First-principles data

Q: What does LDA on r2SCAN+rVV10 geometries give for the W/o-Hf$_{0.5}$Zr$_{0.5}$O$_2$/W stack in short circuit ((001)-oriented Pca2_1 film, (110)-oriented metal) (8 cation planes thick, ordered alloy, bcc W strained to fit the film, abrupt single-domain model, polarization counted from cubic fluorite, with 1 O added for each outermost cation at its top interface, polarized toward the top interface) (remark: not checked against measurements)?
A: The n-type Schottky barrier shift at the top interface with respect to the stoichiometric case is -0.39 eV.

Task: estimate the TASK on r2SCAN+rVV10 geometries result for the Mo/o-Hf$_{0.5}$Zr$_{0.5}$O$_2$/Mo stack in short circuit ((001)-oriented Pca2_1 film, (110)-oriented metal) (8 cation planes thick, ordered alloy, bcc Mo strained to fit the film, abrupt single-domain model, polarization counted from cubic fluorite, with Ti in place of all the outermost cations at its top interface, polarized toward the top interface) (remark: not checked against measurements).
Answer: n-type Schottky barrier shift at the top interface with respect to the stoichiometric case 0.70 eV

Task: estimate the RPBE on r2SCAN+rVV10 geometries result for the Ru/o-Hf$_{0.5}$Zr$_{0.5}$O$_2$/Ru stack in short circuit ((111)-oriented Pca2_1 film, (0001)-oriented metal) (t$_{FE}$ = 6 cation layers, ordered cations, hcp-Ru strained to the FE lattice, abrupt monodomain model, P vs. cubic fluorite, 1/2 extra H per outermost cation at the FE/top electrode interface, P$_{down}$ state) (remark: not checked against measurements).
Answer: n-type Schottky barrier shift at the top interface with respect to the stoichiometric case 0.06 eV

Q: What does TASK on r2SCAN+rVV10 geometries give for a wurtzite Al$_{0.67}$Sc$_{0.33}$N(0001) thin-film capacitor with its top and bottom Al(111) electrodes shorted together (8 cation planes thick, ordered alloy with zigzag chains of the rarer cation, fcc Al strained to fit the film, abrupt single-domain model, with 2/3 N added for each outermost cation at its top interface, polarized away from the top interface) (remark: not checked against measurements; an electrode reconstructed; an electrode reconstructed in the reference capacitor)?
A: The n-type Schottky barrier shift at the top interface with respect to the stoichiometric case is 0.04 eV.

Task: estimate the r2SCAN+rVV10 result for a wurtzite Al$_{0.67}$Sc$_{0.33}$N(0001) thin-film capacitor with its top and bottom Pt(111) electrodes shorted together (8 cation planes thick, ordered alloy with zigzag chains of the rarer cation, fcc Pt strained to fit the film, abrupt single-domain model, with 1/3 N removed and 1/3 O added for each outermost cation at its top interface, polarized toward the top interface) (remark: not checked against measurements).
Answer: n-type Schottky barrier shift at the top interface with respect to the stoichiometric case -0.75 eV

Task: estimate the TASK on r2SCAN+rVV10 geometries result for a shorted capacitor of polar (Pca21) Hf0.5Zr0.5O2 (001) between Ti-ended TiN(111) electrodes (8 cation planes thick, ordered alloy, rock-salt TiN strained to fit the film, abrupt single-domain model, polarization counted from cubic fluorite, with 1/2 N added for each outermost cation at its top interface, polarized away from the top interface) (remark: not checked against measurements; the film became distorted at an interface; the reference film became distorted at an interface).
Answer: n-type Schottky barrier shift at the top interface with respect to the stoichiometric case 0.28 eV

Task: estimate the RPBE on r2SCAN+rVV10 geometries result for tetragonal-phase (P4mm) BaTiO$_3$(001) with RuO$_2$-terminated SrRuO$_3$(001) top and bottom contacts shorted together (17 cation planes thick, ending in BaO, cubic perovskite SrRuO3 strained to fit the film, abrupt single-domain model, with Ca in place of all the outermost cations at its top interface, polarized toward the top interface) (remark: not checked against measurements; sensitive to spin; a band edge may be pinned at the Fermi level; sensitive to spin in the reference capacitor).
Answer: n-type Schottky barrier shift at the top interface with respect to the stoichiometric case 0.05 eV

Q: What does r2SCAN+rVV10 give for a shorted capacitor of wurtzite Al0.67Sc0.33N (0001) between Ti-ended TiN(111) electrodes (8 cation planes thick, ordered alloy with zigzag chains of the rarer cation, rock-salt TiN strained to fit the film, abrupt single-domain model, with 1 N added for each outermost cation at its top interface, polarized toward the top interface) (remark: not checked against measurements; the electrode is strained by up to 5.6%)?
A: The n-type Schottky barrier shift at the top interface with respect to the stoichiometric case is 0.26 eV.